{"formula": "La2ZrO5", "sg": "Pnma", "xc": "DFT (r2SCAN)", "bulk elastic modulus [GPa]": 120}
{"formula": "orthorhombic LaScO3", "case": "(001) face", "xc": "DFT (r2SCAN)", "specific surface energy [J/m^2]": 1.31}
{"formula": "AgCu2AsS4", "sg": "I-42m, #121", "xc": "DFT (r2SCAN)", "bulk elastic modulus [GPa]": 74}
{"formula": "TiS3", "sg": "P21/m, #11", "xc": "HSE06+D3", "net spin moment [Bohr magnetons per atom]": 0.00}
{"formula": "Sc2TeO6", "sg": "P321, #150", "xc": "G0W0@r2SCAN", "calculated Eg (G0W0) [eV]": 5.74}
{"formula": "Ag2BeSiSe4", "sg": "I-4, #82", "xc": "the study of doping limits (r2SCAN, against HSE06's band edges)", "n-type dopability limit below the conduction-band minimum (CBM) [eV]": 1.152, "VBM-referenced Fermi energy at the hole-doping limit [eV]": 0.04}
{"formula": "Fe3Co4Si", "sg": "I4/mmm, #139", "case": "neutral cobalt vacancy, Co-rich", "xc": "DFT (r2SCAN)", "ΔEf [eV]": 1.59}
{"formula": "Sc2Mn3Ir", "sg": "C2/m, #12", "case": "(021) face", "xc": "DFT (r2SCAN)", "WF [eV]": 3.89}